{"formula": "copper atom occupying an interstitial hole at the (11-21) twin grain boundary in WC-type TaN", "case": "one solute atom per 0.66 nm²", "xc": "PBEsol", "remark": "not checked against measurements", "segregation energy from an interstitial site in bulk TaN (negative if bound) (most stable site) [eV]": -3.69}